Calculations on Zn<sub>2</sub>CdMgO<sub>4</sub> in #38 with HSE06@PBE yield a theoretical band-gap energy of 2.28 eV.